{"formula": "amorphous InGaZnO4 (cooled at 270 K/ps)", "case": "O atom (bonded to 3 Ga; 3.72 Å from the defect) at interstitial H (charge -1; as a hydroxyl; nearest metals Ga at 2.3 Å, Ga at 2.6 Å, In at 2.9 Å, Ga at 2.9 Å and Zn at 3.0 Å)", "xc": "LAK on r2SCAN geometries", "remark": "such values missed their lab check; a learned potential made the glass; metals trap two of the electrons, and in HSE06 such forms are almost never as stable as charge +1; includes a lasting rearrangement of the glass", "¹⁷O quadrupolar coupling constant C_Q [MHz]": 4.28}
{"formula": "a-SiO2 (4.1 OH/nm²)", "case": "reaction [C5H13O2Si]* + Ru(tmm)(CO)3 → [C5H13O2Si]Ru(tmm)(CO)2* + CO (Ru(tmm)(CO)3 = tricarbonyl(trimethylenemethane)ruthenium) at a full inhibitor layer of trimethoxy(propyl)silane (bound by Si(nPr)(OMe)3 + H* → SiC5H13O2* + CH4O; 2.8 per nm²), simulation cell cross-section 1.45 nm²", "xc": "optB88-vdW//r2SCAN+rVV10", "remark": "not checked against measurements; one patch of a glass that a learned potential made; the separated products may be too high; the slab has a lower form", "reaction energy between isolated reactants and isolated products [eV]": 1.12}